Formula & Symmetry & Case & Functional & Result \\
\hline
SbGaO$_2$Se & P4mm & +1.5% biaxial strain in the (001) plane & GGA-PBEsol & theoretical smallest direct gap 1.335 eV \\
Na4Y2ScInS8 & C2/m & +3% biaxial strain in the (100) plane, other dimensions held & GGA-PBEsol & theoretical E$_g$ 1.06 eV \\
In$_4$AlP$_2$Sb$_3$ & Imm2 & on the lattice of In4AlAs2Sb3 & LAK & theoretical smallest direct gap 0.430 eV \\
Ru$_6$PtPd & Fm-3m & - & AM05 & average DOS within approximately ±0.2 eV of the Fermi level 1.081 states/eV per atom \\